Relaxed structures from a DFT study of an O vacancy near the interface of SiO2 on the polar faces of 4H-SiC (model 3)

They can include metastable forms and reference structures, such as a clean host or a free molecule. Learned potentials proposed many of the starting structures, and made any amorphous part.

A reaction's end (C91H10O61Si119), relaxed in r2SCAN:
281
Lattice="11.0972 0 0 -0.4268 11.089 0 -0.2774 0.1456 26.3739" pbc="T T T"
C 8.041 0.797 0.65
C 4.133 4.505 0.584
C 3.282 7.494 0.566
C 0.047 0.063 0.727
C 5.039 1.536 0.679
C 1.969 2.194 0.732
C 10.14 3.023 0.708
C 7.146 3.775 0.652
C 1.164 5.231 0.724
C 6.322 6.719 0.738
C 5.516 9.655 0.654
C 9.307 5.978 0.771
C 0.343 8.184 0.771
C 8.519 8.992 0.801
C 2.425 10.421 0.821
Si 3.726 2.762 1.216
Si 2.876 5.749 1.244
Si 9.781 1.274 1.253
Si 6.748 2.038 1.288
Si 0.736 3.508 1.316
Si 8.859 4.253 1.3
Si 5.86 4.991 1.282
Si -0.095 6.467 1.347
Si 8.039 7.214 1.324
Si 5.021 7.951 1.278
Si 7.182 10.194 1.348
Si 4.199 10.895 1.262
Si 2.039 8.668 1.353
Si 10.239 9.457 1.387
Si 1.634 0.554 1.6
C 3.735 2.772 3.147
C 9.741 1.287 3.18
C 6.74 2.033 3.179
C 0.759 3.509 3.21
C 8.867 4.248 3.195
C 5.872 4.991 3.174
C 2.897 5.741 3.158
C -0.085 6.471 3.232
C 8.028 7.227 3.211
C 5.021 7.952 3.177
C 2.052 8.677 3.241
C 7.177 10.175 3.221
C 4.181 10.9 3.179
C 10.189 9.438 3.264
C 1.627 0.554 3.391
Si 6.314 0.31 3.831
Si 8.452 2.52 3.819
Si 5.45 3.267 3.802
Si 2.471 4.012 3.81
Si 10.578 4.747 3.842
Si 7.589 5.486 3.818
Si 4.597 6.226 3.812
Si 6.736 8.444 3.83
Si 3.756 9.18 3.842
Si 3.357 1.059 3.868
Si 0.324 1.804 3.889
Si 1.624 6.955 3.852
Si 9.739 7.708 3.861
Si 0.78 9.898 3.927
Si 8.891 10.664 3.854
C 6.316 0.307 5.726
C 8.452 2.523 5.72
C 5.459 3.267 5.705
C 2.478 4.012 5.716
C 10.588 4.751 5.737
C 7.594 5.488 5.716
C 4.603 6.229 5.711
C 1.627 6.963 5.746
C 6.737 8.442 5.726
C 3.756 9.186 5.739
C 8.883 10.661 5.748
C 3.344 1.057 5.757
C 0.336 1.799 5.771
C 9.735 7.709 5.753
C 0.776 9.914 5.802
Si 6.741 2.033 6.339
Si 8.88 4.255 6.343
Si 5.882 4.996 6.334
Si 1.626 0.565 6.394
Si 9.728 1.297 6.372
Si 3.758 2.785 6.356
Si 0.773 3.526 6.372
Si 2.904 5.733 6.359
Si -0.079 6.478 6.372
Si 8.023 7.214 6.351
Si 5.031 7.949 6.356
Si 2.058 8.683 6.395
Si 10.158 9.43 6.398
Si 7.172 10.164 6.359
Si 4.187 10.906 6.371
C 9.735 1.294 8.25
C 6.741 2.03 8.225
C 3.753 2.784 8.241
C 8.889 4.26 8.225
C 5.88 4.998 8.221
C 2.903 5.737 8.25
C 8.03 7.218 8.235
C 5.029 7.949 8.246
C 1.623 0.568 8.291
C 0.779 3.526 8.262
C -0.072 6.49 8.262
C 2.055 8.69 8.284
C 10.162 9.438 8.29
C 7.176 10.158 8.251
C 4.18 10.905 8.256
Si 7.173 3.766 8.825
Si -0.091 0.076 8.928
Si 8.033 0.799 8.867
Si 5.024 1.549 8.866
Si 2.059 2.296 8.913
Si 10.164 3.016 8.869
Si 4.171 4.502 8.877
Si 1.2 5.253 8.897
Si 9.315 5.994 8.864
Si 6.326 6.726 8.856
Si 3.326 7.452 8.908
Si 0.348 8.214 8.927
Si 8.46 8.93 8.908
Si 5.464 9.672 8.878
Si 2.476 10.416 8.913
C 7.176 3.769 10.688
C 9.333 6 10.747
C 6.335 6.73 10.735
C -0.096 0.088 10.847
C 8.036 0.791 10.75
C 5.017 1.548 10.753
C 2.063 2.305 10.824
C 10.166 3.009 10.751
C 4.163 4.502 10.772
C 1.195 5.26 10.793
C 3.32 7.448 10.818
C 0.355 8.234 10.842
C 8.471 8.921 10.821
C 5.465 9.668 10.765
C 2.473 10.423 10.813
Si 6.744 2.039 11.287
Si 8.893 4.264 11.296
Si 5.891 5.001 11.298
Si 0.755 3.534 11.404
Si -0.068 6.504 11.428
Si 8.04 7.175 11.424
Si 5.043 7.936 11.383
Si 7.178 10.157 11.387
Si 4.191 10.906 11.392
Si 1.623 0.582 11.451
Si 9.704 1.321 11.464
Si 3.781 2.792 11.464
Si 2.89 5.718 11.462
Si 2.07 8.706 11.481
Si 10.164 9.456 11.5
C 6.74 2.019 13.099
C 8.916 4.277 13.115
C 5.874 5.007 13.114
C 1.634 0.603 13.335
C 0.725 3.561 13.274
C -0.048 6.526 13.326
C 5.05 7.903 13.258
C 7.168 10.135 13.264
C 4.216 10.898 13.279
C 9.657 1.341 13.446
C 3.813 2.795 13.449
C 2.887 5.699 13.424
C 8.045 7.132 13.352
C 2.102 8.721 13.422
C 10.167 9.482 13.453
Si 6.348 0.353 13.775
Si 10.527 4.814 13.832
Si 6.762 8.375 13.839
Si 3.384 1.033 13.928
Si 8.301 2.687 13.876
Si 5.667 3.324 13.889
Si 7.554 5.292 13.871
Si 4.654 6.161 13.854
Si 0.307 1.851 13.972
Si 2.408 3.942 14.022
Si 1.649 6.994 14.024
Si 9.736 7.707 13.992
Si 3.873 9.174 13.962
Si 0.82 9.986 14.029
Si 8.803 10.68 14.016
C 7.183 3.767 15.109
O 6.474 0.568 15.393
O 10.202 5.007 15.441
O 4.881 5.96 15.466
H 9.736 7.689 15.473
O 6.721 8.275 15.466
O 3.417 0.819 15.552
O 2.032 3.624 15.638
O 4.231 9.141 15.6
O 1.672 7.097 15.678
O 1.003 10.162 15.675
O 8.486 10.679 15.656
Si 0.858 2.529 16.162
H 7.184 3.769 16.195
Si 2.337 0.128 16.544
Si 5.561 8.752 16.492
Si 7.128 11.108 16.464
Si 10.485 4.804 17.014
O 1.43 1.347 17.111
O -0.274 3.224 17.122
Si 4.736 6.054 17.064
Si 1.825 6.625 17.222
O 6.304 9.96 17.284
O 7.932 1.208 17.472
O 3.209 5.864 17.474
O 5.238 7.537 17.507
O 0.684 5.568 17.553
O 5.528 4.864 17.796
O 2.645 10.567 17.809
O 9.335 5.445 17.965
O 1.743 7.761 18.372
Si 7.61 1.679 18.963
O 7.026 3.182 19.014
Si 5.698 4.085 19.201
Si 9.599 6.182 19.41
O 10.478 7.561 19.421
Si 2.538 10.503 19.419
O 4.444 3.133 19.594
H 8.037 9.582 19.597
O 6.539 0.679 19.673
Si 0.877 8.147 19.697
O 8.997 1.654 19.799
O 1.131 9.76 19.816
H 8.705 9.848 19.784
O 3.812 9.593 19.876
O 8.135 6.577 19.952
O 3.02 0.906 20.07
O 10.378 5.072 20.32
O 5.916 5.187 20.364
O 5.869 7.846 20.476
Si 3.826 2.152 20.742
Si 6.745 6.517 20.766
Si 4.763 8.912 21
O 1.342 7.566 21.149
Si 6.273 0.581 21.281
Si 9.04 1.687 21.407
O 5.013 1.518 21.647
O 2.914 3.03 21.741
O 5.567 10.136 21.714
Si 10.345 4.469 21.819
O 9.393 3.171 21.905
O 10.127 0.648 21.988
O 7.592 1.205 21.984
O 3.799 8.114 22.011
O 2.803 5.678 22.084
O 7.11 6.388 22.344
Si 2.462 7.252 22.279
O 0.692 4.132 22.435
Si 2.297 4.236 22.616
O 9.655 5.59 22.734
O 8.753 9.632 23.243
Si 8.263 6.001 23.401
Si 9.511 11.053 23.432
O 2.017 7.592 23.839
O -0.115 11.025 24.098
O 2.717 4.176 24.196
O 8.665 7.275 24.291
O 9.038 0.832 24.448
Si 8.065 8.741 24.407
O 7.792 4.902 24.46
O 6.458 8.623 24.505
O 7.146 2.432 24.644
O 5.294 4.145 24.587
O 5.967 11.107 24.644
O 4.08 6.408 24.735
O 3.967 9.114 24.66
Si 3.173 7.735 25.028
Si 3.926 4.825 25.089
Si 7.6 0.995 25.171
Si 6.773 3.884 25.172
Si 5.39 9.68 25.172
Si 0.834 0.4 25.546
O 1.374 1.975 25.685
O 8.553 9.438 25.774
O 1.758 10.557 25.769
H 4.768 1.665 25.953
H 9.896 3.192 25.983
H 0.833 5.371 25.999
H 6.064 6.863 26.017
H 0.064 8.342 26.047
H 9.064 6.139 26.055

A reaction's end (C91H10O61Si119), relaxed in r2SCAN:
281
Lattice="11.0972 0 0 -0.4268 11.089 0 -0.2774 0.1456 26.3739" pbc="T T T"
C 4.13 4.503 0.586
C 3.279 7.492 0.568
C 0.045 0.061 0.728
C 8.038 0.796 0.651
C 5.037 1.534 0.68
C 1.966 2.192 0.734
C 10.137 3.021 0.709
C 7.144 3.773 0.654
C 1.161 5.229 0.725
C 6.319 6.717 0.74
C 5.513 9.653 0.655
C 9.305 5.976 0.772
C 0.34 8.182 0.772
C 8.516 8.99 0.802
C 2.422 10.419 0.822
Si 3.724 2.76 1.217
Si 2.873 5.747 1.246
Si 9.779 1.272 1.255
Si 6.746 2.037 1.289
Si 0.734 3.506 1.317
Si 8.857 4.251 1.301
Si 5.858 4.989 1.284
Si -0.097 6.465 1.348
Si 8.036 7.212 1.326
Si 5.018 7.949 1.28
Si 7.18 10.192 1.349
Si 4.196 10.893 1.264
Si 2.036 8.666 1.355
Si 10.236 9.455 1.388
Si 1.632 0.553 1.601
C 3.732 2.77 3.148
C 9.739 1.286 3.182
C 6.737 2.031 3.18
C 0.757 3.508 3.212
C 8.864 4.246 3.197
C 5.869 4.989 3.175
C 2.894 5.739 3.16
C -0.088 6.469 3.233
C 8.026 7.226 3.212
C 5.019 7.95 3.179
C 2.049 8.676 3.243
C 7.174 10.173 3.222
C 4.179 10.898 3.181
C 10.186 9.436 3.266
C 1.624 0.553 3.392
Si 6.311 0.308 3.832
Si 8.45 2.519 3.82
Si 5.447 3.265 3.803
Si 2.469 4.01 3.811
Si 10.575 4.746 3.843
Si 7.587 5.484 3.82
Si 4.594 6.225 3.813
Si 6.733 8.442 3.831
Si 3.753 9.179 3.844
Si 3.354 1.057 3.869
Si 0.321 1.802 3.89
Si 1.621 6.954 3.854
Si 9.736 7.706 3.862
Si 0.777 9.896 3.929
Si 8.889 10.663 3.856
C 6.313 0.305 5.728
C 8.45 2.522 5.721
C 5.456 3.265 5.706
C 2.475 4.01 5.718
C 10.585 4.75 5.739
C 7.591 5.486 5.718
C 4.601 6.228 5.712
C 1.625 6.962 5.748
C 6.735 8.441 5.727
C 3.753 9.185 5.741
C 8.881 10.659 5.75
C 3.342 1.055 5.758
C 0.333 1.797 5.772
C 9.733 7.707 5.754
C 0.774 9.912 5.803
Si 6.738 2.032 6.341
Si 8.877 4.253 6.344
Si 5.879 4.995 6.335
Si 1.624 0.564 6.395
Si 9.726 1.295 6.373
Si 3.755 2.784 6.358
Si 0.771 3.524 6.373
Si 2.902 5.732 6.36
Si -0.082 6.476 6.373
Si 8.021 7.212 6.353
Si 5.028 7.948 6.358
Si 2.056 8.681 6.396
Si 10.156 9.428 6.4
Si 7.169 10.162 6.361
Si 4.185 10.905 6.373
C 6.739 2.028 8.227
C 3.75 2.783 8.242
C 8.887 4.258 8.227
C 5.878 4.997 8.223
C 8.028 7.216 8.237
C 5.027 7.947 8.248
C 1.62 0.566 8.292
C 9.732 1.293 8.251
C 0.777 3.524 8.264
C 2.9 5.736 8.251
C -0.075 6.488 8.264
C 2.053 8.688 8.286
C 10.159 9.436 8.292
C 7.173 10.157 8.252
C 4.178 10.903 8.257
Si 7.17 3.764 8.826
Si -0.093 0.075 8.93
Si 8.03 0.797 8.868
Si 5.021 1.547 8.868
Si 2.057 2.295 8.914
Si 10.162 3.014 8.87
Si 4.168 4.5 8.878
Si 1.197 5.252 8.898
Si 9.313 5.992 8.866
Si 6.323 6.724 8.857
Si 3.324 7.451 8.91
Si 0.346 8.213 8.929
Si 8.457 8.928 8.91
Si 5.461 9.671 8.879
Si 2.473 10.415 8.915
C 7.174 3.767 10.689
C 9.33 5.998 10.748
C 6.332 6.728 10.736
C -0.098 0.086 10.848
C 8.034 0.79 10.752
C 5.014 1.546 10.754
C 2.061 2.303 10.825
C 10.163 3.008 10.752
C 4.161 4.501 10.773
C 1.193 5.258 10.795
C 3.318 7.446 10.819
C 0.353 8.232 10.843
C 8.469 8.92 10.823
C 5.462 9.666 10.767
C 2.47 10.421 10.815
Si 6.741 2.037 11.288
Si 8.89 4.262 11.298
Si 5.889 4.999 11.3
Si 0.752 3.533 11.406
Si -0.071 6.502 11.43
Si 8.038 7.174 11.425
Si 5.041 7.934 11.384
Si 7.176 10.155 11.389
Si 4.189 10.904 11.394
Si 1.62 0.58 11.452
Si 9.702 1.32 11.466
Si 3.778 2.79 11.466
Si 2.888 5.717 11.463
Si 2.067 8.704 11.483
Si 10.161 9.454 11.501
C 6.738 2.017 13.101
C 8.913 4.275 13.117
C 5.872 5.005 13.116
C 1.631 0.601 13.337
C 0.723 3.559 13.275
C -0.05 6.525 13.328
C 5.048 7.901 13.259
C 7.165 10.133 13.266
C 4.213 10.897 13.281
C 9.655 1.339 13.447
C 2.885 5.697 13.426
C 8.042 7.131 13.354
C 2.099 8.719 13.424
C 3.811 2.793 13.45
C 10.165 9.48 13.454
Si 6.346 0.351 13.777
Si 10.525 4.813 13.833
Si 6.759 8.373 13.841
Si 3.382 1.032 13.93
Si 8.299 2.686 13.877
Si 5.665 3.323 13.89
Si 7.552 5.29 13.873
Si 4.651 6.16 13.856
Si 0.304 1.849 13.973
Si 2.405 3.94 14.024
Si 1.647 6.993 14.025
Si 9.733 7.706 13.994
Si 3.87 9.172 13.963
Si 0.817 9.985 14.031
Si 8.8 10.678 14.018
C 7.181 3.765 15.111
O 6.472 0.567 15.395
O 10.2 5.005 15.442
O 4.879 5.959 15.467
H 9.733 7.688 15.475
O 6.719 8.274 15.467
O 3.414 0.817 15.554
O 2.03 3.623 15.639
O 4.228 9.139 15.602
O 1.669 7.095 15.679
O 1 10.161 15.677
O 8.483 10.677 15.657
Si 0.856 2.527 16.163
H 7.182 3.767 16.196
Si 2.334 0.126 16.545
Si 5.559 8.751 16.494
Si 7.125 11.107 16.466
Si 10.482 4.803 17.015
O 1.427 1.345 17.113
O -0.277 3.223 17.124
Si 4.734 6.052 17.065
Si 1.822 6.623 17.223
O 6.301 9.959 17.285
O 7.93 1.207 17.473
O 3.206 5.862 17.475
O 5.235 7.535 17.509
O 0.682 5.566 17.555
O 5.526 4.862 17.797
O 2.642 10.565 17.81
O 9.333 5.444 17.965
O 1.741 7.759 18.374
Si 7.608 1.677 18.964
O 7.024 3.18 19.015
Si 5.696 4.083 19.202
Si 9.597 6.18 19.411
O 10.476 7.56 19.422
Si 2.536 10.502 19.42
H 8.049 9.588 19.54
O 4.442 3.131 19.595
O 6.537 0.677 19.674
Si 0.876 8.145 19.699
H 8.72 9.853 19.721
O 8.995 1.653 19.8
O 1.129 9.758 19.818
O 3.81 9.592 19.877
O 8.132 6.576 19.953
O 3.017 0.905 20.071
O 10.374 5.07 20.321
O 5.915 5.185 20.365
O 5.867 7.845 20.477
Si 3.824 2.151 20.744
Si 6.743 6.516 20.767
Si 4.761 8.911 21.001
O 1.34 7.563 21.151
Si 6.271 0.579 21.282
Si 9.038 1.685 21.409
O 5.011 1.516 21.648
O 2.913 3.029 21.742
O 5.566 10.134 21.715
Si 10.343 4.467 21.82
O 9.392 3.168 21.907
O 10.124 0.646 21.989
O 7.59 1.204 21.985
O 3.796 8.114 22.012
O 2.803 5.676 22.086
O 7.108 6.386 22.345
Si 2.46 7.25 22.28
O 0.691 4.133 22.436
Si 2.295 4.234 22.617
O 9.652 5.589 22.735
O 8.75 9.63 23.244
Si 8.261 6 23.402
Si 9.509 11.051 23.433
O 2.015 7.59 23.841
O -0.117 11.023 24.099
O 2.714 4.175 24.198
O 8.662 7.273 24.293
O 9.036 0.83 24.449
Si 8.062 8.739 24.409
O 7.789 4.9 24.461
O 6.455 8.621 24.506
O 7.144 2.43 24.645
O 5.292 4.143 24.588
O 5.964 11.106 24.645
O 4.079 6.406 24.736
O 3.964 9.113 24.662
Si 3.171 7.734 25.03
Si 3.924 4.823 25.09
Si 7.597 0.994 25.172
Si 6.771 3.882 25.174
Si 5.388 9.678 25.173
Si 0.831 0.399 25.547
O 1.372 1.973 25.686
O 8.55 9.436 25.775
O 1.756 10.555 25.77
H 4.766 1.663 25.955
H 9.894 3.19 25.984
H 0.83 5.369 26
H 6.062 6.862 26.018
H 0.062 8.34 26.048
H 9.061 6.137 26.057

A reaction's end (C91H10O61Si119), relaxed in r2SCAN:
281
Lattice="11.0972 0 0 -0.4268 11.089 0 -0.2774 0.1456 26.3739" pbc="T T T"
C 4.131 4.504 0.595
C 3.286 7.489 0.575
C 0.049 0.056 0.726
C 8.042 0.795 0.652
C 5.038 1.529 0.681
C 1.97 2.188 0.733
C 10.139 3.015 0.708
C 7.139 3.767 0.661
C 1.166 5.224 0.726
C 6.324 6.713 0.741
C 5.52 9.652 0.659
C 9.308 5.969 0.77
C 0.344 8.175 0.77
C 8.521 8.99 0.8
C 2.424 10.413 0.819
Si 3.726 2.756 1.218
Si 9.783 1.266 1.254
Si 6.746 2.03 1.293
Si 0.737 3.501 1.316
Si 8.857 4.244 1.299
Si 5.859 4.987 1.291
Si 2.875 5.744 1.252
Si -0.094 6.457 1.347
Si 8.041 7.207 1.321
Si 5.025 7.945 1.283
Si 4.199 10.888 1.263
Si 2.039 8.66 1.355
Si 10.241 9.449 1.385
Si 7.186 10.189 1.35
Si 1.635 0.546 1.598
C 3.736 2.76 3.147
C 9.742 1.274 3.181
C 6.74 2.02 3.182
C 0.759 3.497 3.21
C 8.866 4.235 3.195
C 5.872 4.98 3.18
C 2.897 5.729 3.163
C -0.085 6.457 3.231
C 8.03 7.215 3.209
C 5.024 7.939 3.18
C 2.052 8.664 3.242
C 7.179 10.162 3.222
C 4.182 10.886 3.179
C 10.19 9.424 3.263
C 1.627 0.541 3.389
Si 6.315 0.296 3.83
Si 8.452 2.507 3.819
Si 5.45 3.253 3.803
Si 2.471 3.998 3.811
Si 10.577 4.733 3.841
Si 7.59 5.473 3.82
Si 4.597 6.213 3.816
Si 6.738 8.43 3.831
Si 3.757 9.166 3.842
Si 3.357 1.045 3.866
Si 0.324 1.79 3.887
Si 1.623 6.94 3.853
Si 9.739 7.693 3.86
Si 0.781 9.883 3.925
Si 8.893 10.65 3.854
C 6.32 0.288 5.723
C 8.453 2.506 5.72
C 5.459 3.249 5.705
C 2.477 3.992 5.716
C 10.587 4.732 5.737
C 7.594 5.469 5.718
C 4.602 6.209 5.715
C 1.626 6.941 5.746
C 6.739 8.421 5.727
C 3.757 9.166 5.738
C 8.886 10.641 5.748
C 3.346 1.038 5.753
C 0.336 1.781 5.768
C 9.736 7.687 5.753
C 0.777 9.893 5.798
Si 6.741 2.015 6.338
Si 8.88 4.236 6.345
Si 5.883 4.976 6.337
Si 1.627 0.546 6.386
Si 9.728 1.278 6.368
Si 3.759 2.766 6.353
Si 0.772 3.506 6.37
Si 2.902 5.712 6.361
Si -0.08 6.455 6.374
Si 8.025 7.192 6.356
Si 5.032 7.929 6.357
Si 2.057 8.659 6.389
Si 10.16 9.406 6.395
Si 7.174 10.142 6.357
Si 4.192 10.887 6.364
C 9.733 1.27 8.245
C 6.742 2.008 8.224
C 3.754 2.761 8.236
C 8.889 4.237 8.23
C 5.882 4.974 8.225
C 8.032 7.19 8.242
C 5.03 7.922 8.247
C 7.177 10.13 8.248
C 4.189 10.882 8.243
C 1.625 0.542 8.278
C 0.777 3.502 8.26
C 2.899 5.709 8.254
C -0.073 6.461 8.267
C 2.054 8.658 8.275
C 10.163 9.406 8.286
Si 7.175 3.742 8.832
Si 8.029 0.77 8.859
Si 5.024 1.525 8.861
Si 2.059 2.274 8.9
Si 10.163 2.99 8.868
Si 4.172 4.477 8.877
Si 1.196 5.224 8.905
Si 9.318 5.967 8.877
Si 6.327 6.7 8.861
Si 3.327 7.424 8.906
Si 0.348 8.182 8.929
Si 8.461 8.903 8.909
Si 5.465 9.645 8.874
Si 2.486 10.385 8.882
Si -0.519 11.134 8.911
C 8.027 0.756 10.739
C 5.016 1.524 10.748
C 7.18 3.743 10.699
C 6.335 6.7 10.741
C 2.063 2.276 10.807
C 10.162 2.977 10.752
C 4.165 4.476 10.771
C 1.19 5.22 10.811
C 9.337 5.969 10.768
C 3.319 7.413 10.814
C 8.472 8.89 10.823
C 5.464 9.636 10.763
C 2.493 10.38 10.759
C -0.522 11.138 10.818
C 0.355 8.193 10.851
Si 6.743 2.009 11.286
Si 8.898 4.233 11.317
Si 5.891 4.973 11.308
Si 1.647 0.525 11.369
Si 9.694 1.278 11.432
Si 0.749 3.493 11.413
Si 8.04 7.146 11.434
Si 5.039 7.904 11.386
Si 7.175 10.121 11.387
Si 4.191 10.879 11.378
Si 3.776 2.768 11.458
Si 2.888 5.684 11.464
Si -0.065 6.463 11.468
Si 2.074 8.684 11.458
Si 10.166 9.422 11.495
C 6.742 1.987 13.099
C 8.923 4.245 13.142
C 5.87 4.978 13.128
C 1.677 0.523 13.206
C 0.709 3.484 13.311
C 5.04 7.869 13.263
C 7.159 10.095 13.267
C 4.212 10.88 13.268
C 9.652 1.287 13.389
C 3.802 2.774 13.442
C 2.875 5.659 13.416
C -0.034 6.476 13.401
C 8.044 7.1 13.364
C 2.108 8.716 13.379
C 10.171 9.448 13.452
Si 6.343 0.321 13.771
Si 0.342 1.703 13.779
Si 3.371 1.014 13.895
Si 8.309 2.646 13.877
Si 5.663 3.29 13.894
Si 10.518 4.752 13.921
Si 7.55 5.257 13.888
Si 4.634 6.125 13.862
Si 6.751 8.334 13.851
Si 3.87 9.16 13.949
Si 2.386 3.901 14.04
Si 1.697 7.006 14.017
Si 9.734 7.678 14.013
Si 0.83 9.969 14.008
Si 8.799 10.642 14.002
C 7.174 3.723 15.117
H 0.568 1.372 15.17
O 6.453 0.533 15.39
O 3.334 0.897 15.528
O 4.8 5.915 15.48
H 9.707 7.681 15.493
O 6.693 8.217 15.479
O 1.961 3.632 15.648
O 10.162 4.881 15.55
O 1.974 7.31 15.623
O 4.238 9.18 15.58
O 8.475 10.665 15.642
O 0.984 10.23 15.658
H 10.577 2.62 15.96
H 7.179 3.722 16.202
Si 2.261 0.242 16.546
Si 5.533 8.735 16.489
Si 7.115 11.081 16.455
Si 0.803 2.837 16.56
Si 10.517 5.116 17.119
Si 4.612 6.043 17.071
O 1.385 1.463 17.196
Si 1.863 6.911 17.192
O 0.386 6.361 17.258
O 6.308 9.925 17.282
O 7.907 1.191 17.456
O 3.064 5.872 17.49
O 5.117 7.536 17.493
O 0.275 3.865 17.717
O 5.431 4.876 17.801
O 2.596 10.679 17.803
O 9.297 5.604 18.071
O 1.888 7.935 18.453
Si 7.591 1.692 18.938
O 7.031 3.207 18.954
Si 5.728 4.134 19.199
O 10.519 7.741 19.447
Si 2.551 10.617 19.419
Si 9.617 6.379 19.485
O 6.508 0.729 19.679
O 4.481 3.219 19.668
Si 0.928 8.285 19.735
O 8.989 1.629 19.756
O 3.829 9.709 19.876
O 1.155 9.894 19.877
O 3.042 1.016 20.069
O 8.183 6.809 20.064
O 6.037 5.255 20.318
O 10.418 5.272 20.374
O 5.835 7.907 20.476
Si 3.845 2.229 20.788
Si 6.759 6.62 20.79
Si 4.755 8.996 21.002
O 1.353 7.656 21.178
Si 6.277 0.641 21.295
Si 9.062 1.713 21.363
O 5.02 1.57 21.692
O 5.585 10.195 21.731
O 2.918 3.091 21.782
O 9.446 3.209 21.783
Si 10.35 4.54 21.811
O 10.129 0.676 21.979
O 7.609 1.274 21.965
O 3.791 8.204 22.02
O 2.82 5.741 22.087
Si 2.475 7.315 22.293
O 0.691 4.215 22.442
O 7.065 6.451 22.378
Si 2.292 4.308 22.63
O 9.592 5.562 22.781
O 8.753 9.652 23.236
Si 8.215 6.032 23.426
Si 9.513 11.074 23.421
O 2.031 7.611 23.86
O -0.113 11.037 24.089
O 2.683 4.239 24.216
O 8.671 7.299 24.302
O 9.042 0.842 24.446
Si 8.07 8.764 24.407
O 7.708 4.961 24.494
O 6.464 8.643 24.505
O 7.175 2.452 24.645
O 5.255 4.096 24.602
O 4.106 6.417 24.749
O 3.973 9.123 24.675
O 5.965 11.126 24.652
Si 3.189 7.74 25.044
Si 3.918 4.836 25.104
Si 7.606 1.007 25.173
Si 6.744 3.883 25.186
Si 5.396 9.693 25.178
Si 0.835 0.397 25.543
O 1.379 1.97 25.685
O 8.556 9.457 25.776
O 1.756 10.549 25.767
H 4.767 1.658 25.956
H 9.897 3.183 25.983
H 0.839 5.363 26.001
H 6.065 6.855 26.02
H 0.067 8.331 26.046
H 9.067 6.129 26.055
